| Crystal | Case | Functional | Remark | Quadrupole coupling C_Q of ¹⁷O [MHz] |
|---|---|---|---|---|
| amorphous InGaZnO₄ cooled from the melt at 270 K/ps | O atom (bonded to 3 In and 1 Ga at 1.90 to 2.56 Å), pristine structure from quench run 2 | HSE06 on r²SCAN geometries | such values missed their lab check; a learned potential made the glass | 3.73 |